Calculated properties

## Zr2Ti [Cmcm]
r²SCAN results
spectral width of the indefinite-permittivity range: 0.00 eV
average interband ε₂ between 800 and 2500 nm: 57

## Sr3Mn2O5Cl2 [I4/mmm]
r2SCAN+U results
spectral width of the indefinite-permittivity range: 0.38 eV
average interband ε₂ between 800 and 2500 nm: 2.9

## Pt3RhTe8 [C2/m]
r2SCAN+rVV10 results
spectral width of the indefinite-permittivity range: 0.00 eV
average interband ε₂ between 800 and 2500 nm: 33

## SrCaAg2 [P4/mmm]
r²SCAN results
spectral width of the indefinite-permittivity range: 0.00 eV
average interband ε₂ between 800 and 2500 nm: 5.5